First-principles data

| crystal | case | method | remark | shortest F(adsorbate)-Cu(surface) bond length [Å] |
|---|---|---|---|---|
| SnF₄/Cu(111), clean surface | molecular adsorbate, areal density 1.14 nm⁻² | vdW-DF2 | partly dissociated, with a bond stretched by over 18% | 2.04 |